Computed values

RPBE at r²SCAN's lattice run on 4H-carborundum, phosphorus–boron defect pair (P_{Si}–B_{Si}), 4H polytype, charge state 0, point group Cs (remark: the defect has a further local mode, which wasn't calculated) finished: mean separation of the defect's phosphorus atom from 4 neighbouring carbon atoms = 1.831 angstrom, mean separation of the defect's boron atom from 3 neighbouring carbon atoms = 1.743 angstrom